Computed values

[DFT (r2SCAN)] AcBeGeH (space group P3m1): electron band mass = 0.72 m_e
[r2SCAN+rVV10] Ba2AuBi (space group Fm-3m): electron band mass = 0.17 m_e
[r2SCAN+rVV10] S (space group C2): electron band mass = 1.30 m_e
[r2SCAN+rVV10] RbLaMgS₃ (space group Cmcm): electron band mass = 0.87 m_e